First-principles data

| Crystal | Space group | Case | Functional | Remark | Result |
|---|---|---|---|---|---|
| rutile TiO2 | P42/mnm | Al on Ti's site next to F on O's site, charge 0, atom: Ti with 5 O at 1.83 to 1.95 Å and 1 F at 2.18 Å, 2.2 Å from the defect | PBEsol ΔSCF on r2SCAN geometries | such values missed their lab check, which had only other elements | Ti 2p core-level shift (CLS) referenced to the ideal bulk crystal -0.07 eV |
| orthorhombic Hf0.5Zr0.5O2 thin film between (111)-oriented TiN electrodes | - | Ti atom (bonded to 3 N at 2.09 to 2.13 Å and 2 O at 2.11 to 2.27 Å; bonded to the added O; in the electrode's outer plane that the polarization points towards) at interstitial O (1.4 Å outside the electrode's outer plane that the polarization points towards) in a stack | PBEsol ΔSCF on r2SCAN geometries | atoms' shifts narrowly missed their lab check; one small model of the interface; the stack's own moments are left out | Ti 2p core-level shift (CLS) referenced to the same atom in the defect-free cell 0.22 eV; contribution of initial-state effects to the titanium 2p XPS shift compared with the same atom without the defect 0.26 eV; core-hole screening contribution to the Ti 2p shift with respect to the same atom in the absence of the defect -0.04 eV |
| monoclinic O2Zr | - | fluorine–titanium complex (F_O–Ti_Zr), charge +1, on the O site with 3 Zr at 2.05 to 2.16 Å, atom: Ti with 6 O at 1.88 to 2.29 Å and 1 F at 2.14 Å, part of the defect | r2SCAN ΔSCF | such values missed their lab check, which had only other elements | Ti 2p BE shift referenced to the titanium-on-zirconium defect with charge 0 0.34 eV; initial-state Ti 2p binding-energy shift with respect to the Ti_Zr defect with charge 0 0.32 eV; final-state contribution to the Ti 2p core-level shift relative to Ti on the Zr site in charge state 0 0.02 eV |